Calculated properties

r2SCAN on HSE06 geometries gives a N–Mg defect pair (N<sub>O</sub>–Mg<sub>Zr</sub>) in monoclinic ZrO<sub>2</sub> (charge 0, spin 1/2, on the O site with 3 Zr at a mean 2.09 Å, about C1 symmetry, nucleus: Zr with 7 O at 2.06 to 2.28 Å, 3.02 Å from the atom with the most spin) (remark: the isotropic part lacks core polarization; in a test radical the isotropic part was over 25% off the all-electron value) a ⁹¹Zr anisotropic hyperfine coupling constant b (A∥ = a + 2b) of -2.62 MHz.